Q: What does HISS give for Mg on In's site with added H near the interface of amorphous HfO2 on amorphous In3GaZn2O8 (3.2 Å into the amorphous In3GaZn2O8 from interface 1) (remark: one site in one model; the same calculation in HSE06 missed its lab check)?
A: The +2/0 CTL referenced to the VBM of amorphous In₃GaZn₂O₈ is 1.28 eV.